Calculations on the recoil ejection of Cl from the surface of Cl-modified Ge(100) (12.5 Cl atoms/nm² added to the clean p(2×2) buckled-dimer surface) (kick along the outward normal to the Cl atom, which has 1 Cl-Ge bond to the surface and is outermost, 1.28 nm² cell at 0 K, one trajectory after a recoil of 4.793 eV) with r²SCAN molecular dynamics yield a local magnetic moment in the atomic spheres of the Cl at 10.25 fs of 0.00 μ_B, a local magnetic moment in the atomic spheres of the Cl at 22.34 fs of 0.00 μ_B, a local magnetic moment in the atomic spheres of the Cl at 36.59 fs of 0.00 μ_B, a local magnetic moment in the atomic spheres of the Cl at 53.71 fs of 0.37 μ_B, a local magnetic moment in the atomic spheres of the Cl at 73.73 fs of 0.47 μ_B and a local magnetic moment in the atomic spheres of the Cl at 100.05 fs of 0.49 μ_B.
With r²SCAN molecular dynamics, we obtain for the recoil ejection of Cl from the surface of TiN(100) with each replaced N exchanged for 3 Cl, 2.8 per nm², starting from the bare surface (kick along the outward normal to the Cl atom, which has 3 Cl-Ti bonds to the surface and lies 1.02 Å below the highest atom, 0.71 nm² cell at 0 K, one trajectory after a recoil of 5.088 eV) (remark: the fragment may still share charge with the slab where its flight was stopped) a local magnetic moment in the atomic spheres of the Cl at 9.98 fs of 0.00 μ_B, a local magnetic moment in the atomic spheres of the Cl at 21.4 fs of 0.00 μ_B, a local magnetic moment in the atomic spheres of the Cl at 34.53 fs of 0.00 μ_B, a local magnetic moment in the atomic spheres of the Cl at 47.16 fs of 0.00 μ_B, a local magnetic moment in the atomic spheres of the Cl at 63.93 fs of 0.00 μ_B and a local magnetic moment in the atomic spheres of the Cl at 83.58 fs of 0.00 μ_B.